{"formula": "HfZrO₄", "sg": "Pc", "case": "La–Si complex (La_Hf–Si_Hf), polar orthorhombic phase, Hf and Zr in alternate (001) planes, charge 0, spin 1/2, about C1 symmetry, nucleus: Zr with 7 O at 2.06 to 2.33 Å, 2.17 Å from the atom with the most spin", "xc": "r2SCAN on HSE06 geometries", "remark": "a lower, rearranged state exists", "quadrupole interaction constant eQV_zz/h for zirconium-91 [MHz]": 33.4, "local spin population from Voronoi analysis [electrons]": 0.002}
{"formula": "otherwise H-covered Si(110)", "case": "band of the Si-H stretch of SiH bonded to three Si (mixed with the antisymmetric Ge-H stretch of GeH3 bonded to Ge; 2 modes per cell) at the reacting site after the step Ge2H6(g) → GeH3* + GeH3* (at two bonded surface atoms (bare Ge and bare Ge)), 1.3 nm² cell", "xc": "DFT (PBEsol)", "remark": "the product may have lower forms", "d_avg of the bonds involved in the stretching mode [Å]": 1.507}
{"formula": "HCHO* dissociation to HCO* and H* on the PhEt-covered Mo(110) surface (1.7 PhEt/nm²)", "case": "1.75 nm² cell, PhEt: ethylbenzene", "xc": "harmonic transition-state theory on r2SCAN+rVV10//rev-vdW-DF2", "remark": "the same calculation in rev-vdW-DF2 missed its lab check on clean surfaces' barriers; the search may have missed a lower arrangement of the layer", "log10 of the rate constant of the forward reaction in s⁻¹ at 200 °C": 9.8, "log10 of the rate constant of the forward reaction in s⁻¹ at 300 °C": 10.4, "log10 of the rate constant of the forward reaction in s⁻¹ at 400 °C": 10.8, "log10 of the reverse reaction rate per site in s⁻¹ at unit coverages and 300 °C": 4.6}
{"formula": "BN", "sg": "F-43m", "case": "O–Si complex (O_N–Si_B), charge +1, spin 1/2, about Cs symmetry, nucleus: B with 4 N at 1.53 to 1.57 Å, 2.51 Å from the atom with the most spin, mean of 2 alike", "xc": "DD-PBE0 on HSE06 geometries", "remark": "this charge is never the stable one", "isotropic component of the boron-11 hyperfine interaction [MHz]": 11.3, "axial part b of the boron-11 hyperfine tensor (where A∥ = a + 2b) [MHz]": 0.94, "¹¹B quadrupolar coupling constant C_Q [MHz]": 0.49, "local spin population from Voronoi analysis [electrons]": 0.018}
{"formula": "a-In–Ga–Zn–O with cation ratio In:Ga:Zn = 5:1:6", "case": "Zn atom (neighbours O at 1.88, 1.90 and 2.13 Å; H at 1.63 Å; nearest metal Zn at 2.78 Å; 1.63 Å from the defect) at an O vacancy holding one H (charge -1; as H on metal; the missing O was bonded to 1 In and 2 Zn; nearest metals Zn at 1.9 Å, Zn at 2.0 Å, In at 2.4 Å, In at 2.7 Å and Zn at 2.8 Å)", "xc": "LAK ΔSCF on r2SCAN geometries", "remark": "not checked against measurements; a learned potential made the glass; metals trap two of the electrons, and in HSE06 such forms are almost never as stable as charge +1; without the cell's charged background, about 0.2 eV higher per unit of positive charge", "Zn 2p core-level shift (CLS) from the mean Zn binding energy in the pristine film [eV]": 0.32}
{"formula": "substitution step from [Te(HPO₄)(OH)₅]⁻ to [TeO(H₂PO₄)₂(OH)₃]⁻ in water (H₃PO₄ consumed, H₂O released)", "case": "ligand, in any protonation state: phosphate", "xc": "r2SCAN-D4/SMD//B3LYP-D4 with no outer waters", "remark": "not checked against measurements, and ωB97M-V/SMD's mean absolute error on binding constants is 9.3 log units", "logarithmic equilibrium constant log K at 25 °C": 2.2}
{"formula": "cyclo[CCCHCHCH] adsorbed on Si/Ti-terminated Ti5Si3(0001)", "xc": "optB88-vdW//rev-vdW-DF2", "remark": "the same calculation in rev-vdW-DF2 missed its lab check; the program warned about an electronic state", "ΔE_form (ref. CH₄(g) and H₂(g)) [eV]": 3.97}
{"formula": "C-type Y₂O₃", "case": "Co incorporated on the Y sublattice (Co_Y), Y site with 6 O ligands, mean bond length 2.28 Å, net spin moment 3 μB when the charge is -1 and 2 μB when it is -2, metastable geometry at charge -1", "xc": "DD-r2SCAN", "configuration-coordinate difference ΔQ between the q = -1 and q = -2 equilibrium geometries [amu^½ Å]": 6.77, "peak atomic displacement for the -1/-2 charge-state pair [Å]": 0.81}
{"formula": "gaseous In(OAc)2", "case": "name: bis(acetato)indium", "xc": "binary-encounter-Bethe (BEB) theory on G0W0 levels//ωB97X-D3(BJ)", "remark": "not checked against measurements", "σ_ion (total, electron impact, 70 eV) [Å²]": 19.5, "σ_ion (total, electron impact, 100 eV) [Å²]": 19.8, "σ_ion (total, electron impact, 200 eV) [Å²]": 16.7, "σ_ion (total, electron impact, 500 eV) [Å²]": 10.4, "σ_ion (total, electron impact, 1000 eV) [Å²]": 6.46}
{"formula": "gas-phase reaction CoH(PF3)4 → CoH(PF3)3 + PF3", "xc": "a collision-limit estimate on CCSD(T)//PBE0-D3(BJ) with Lindemann falloff", "remark": "not checked against measurements", "log10 of the upper limit to the rate constant in s⁻¹ at 300 °C in 100 Pa of N₂": 1.6}
{"formula": "amorphous hydrogenated carbon (a-C:H) containing 36 at.% hydrogen (C₉₆H₅₄ model)", "case": "reaction C=C + HBr → C(Br)-CH of one molecule with one C=C bond, at one 1.35 Å bond picked for a low transition state, with the attacked C bonded to 1 H and 2 C, and the double bond's other C to 1 H and 2 C at angles of 118° and 125° to the bond, at the transition state", "xc": "r2SCAN+rVV10", "remark": "the glass is a bond-switching model; the highest of 2 saddles", "imaginary frequency (rest of the glass fixed) [1/cm]": 26, "distance from the attacked C to the double bond's other C [Å]": 1.50, "r(C_attacked–Br_molecule) [Å]": 3.24, "separation of the migrating hydrogen from the molecule-derived bromine [Å]": 3.43, "distance from the double bond's other C to the transferred H [Å]": 1.09}
{"formula": "monoclinic ZrO2", "sg": "P21/c", "case": "Nb on Zr's site next to interstitial H, charge 0", "xc": "DFT (r2SCAN)", "QTAIM charge of a single O atom 2.9 Å away from the defect centre [e]": -1.33, "average Bader charge of 3 O atoms 3.0 Å from the defect center [e]": -1.31, "QTAIM charge of a single Zr atom 3.2 Å away from the defect centre [e]": 2.66, "QTAIM charge of a single Zr atom 3.5 Å away from the defect centre [e]": 2.66, "QTAIM charge of a single O atom 3.6 Å away from the defect centre [e]": -1.36, "QTAIM charge of a single Zr atom 3.6 Å away from the defect centre [e]": 2.66}
{"formula": "gas-phase ligand exchange between ZrF₄ and TiCl₄ to form ZrClF₃ and TiCl₃F", "xc": "ωB97X-D3(BJ)", "R_Zr–F (reacting bond in reactant 1) [Å]": 1.90, "Mayer's bond order for the reacting zirconium-fluorine bond in the first-listed reactant": 0.92, "atomic charge of Zr in the first reactant from Hirshfeld population analysis [e]": 1.06, "length of the titanium–chlorine bond that reacts in the second reactant [Å]": 2.16, "Mayer bond order in reactant 2 of the Ti–Cl bond involved in the reaction": 1.20, "Hirshfeld charge at the Ti center of the second reactant [e]": 0.42}
{"formula": "interstitial N atom beneath the ZrSi₂(021) surface with Si termination", "case": "axes c < a < b, the most weakly bound atom of an adsorbed layer of 4.9 N atoms/nm² (3 per cell), with the others left on the surface, most stable site 2.58 to 5.16 Å deep", "xc": "r2SCAN+rVV10 on rescaled rev-vdW-DF2 geometries", "remark": "the same calculation in rev-vdW-DF2 missed its lab check on pure metals", "energy relative to adsorbed N [eV]": 2.12}
{"formula": "all-amorphous Al₂O₃-on-SiO₂ stack", "case": "Si atom (bonded to 3 O at 1.61 to 1.72 Å; 1.4 Å from the defect's centre; 6.5 Å into the amorphous SiO2 from the other interface) at an O vacancy (charge 0; 5.9 Å into the amorphous SiO2 from the interface) in a stack", "xc": "HSE06 ΔSCF", "remark": "atoms' shifts narrowly missed their lab check; one small model of the interface; the frozen core made Si's shifts 12% too large in test molecules", "Si 2p binding energy shift relative to the average inside the defect-free amorphous SiO₂ [eV]": -0.48}
{"formula": "amorphous SiO₂ surface carrying 4.1 × 10¹⁴ OH/cm²", "case": "band of the Si-O stretch of O bonded to Hf and Si (mixed with the motion of the slab's own bonds; one mode per cell) at the reacting site after the step O-H* + HfCl4 → O-HfCl3* + HCl, cell area 1.5 nm²", "xc": "rev-vdW-DF2", "remark": "not checked against measurements; one small patch, and a learned potential made the glass; the product may have lower forms", "per-cell infrared absorption intensity for light polarized normal to the surface [km/mol]": 260}